FeAsS [P21/c] was studied in HSE06 hybrid DFT, where its computed min. direct gap equals 1.754 eV. As measured, it has a band gap of 0.78 eV.

Al2TeSe [R3m] was studied in HSE06 hybrid DFT, where its computed min. direct gap equals 2.035 eV.

the Ba2LaNbO6(010) surface [#12] (12.1 Å thin film) was studied in GGA-PBE, where its computed min. direct gap equals 2.954 eV.

Within PBE0@PBE, the Mg3SSe2(11-20) surface [#156] (4.1 Å thin film) is found to have a computed min. direct gap of 4.526 eV.

A two-dimensional (2D) nanosheet of ordered MoS0.5Se1.5 [#10] (2 layers thick) was studied in HSE06@PBE, where its computed min. direct gap equals 1.903 eV.

the ordered Ga0.25Al0.75P0.25As0.75(11-20) surface [#160] (10.0 Å thin film) was studied in GGA-PBE, where its computed min. direct gap equals 1.198 eV.

Within HSE06@PBE, the Y2O3(0001) surface [#167] (10.1 Å thin film) is found to have a computed min. direct gap of 3.949 eV. In the lab, bulk Y2O3 (Ia-3) shows a band gap of 5.6 eV (approximate).

A sheet of In2SeS [R3m] (3 layers) was studied in HSE06@PBE, where its computed min. direct gap equals 1.526 eV.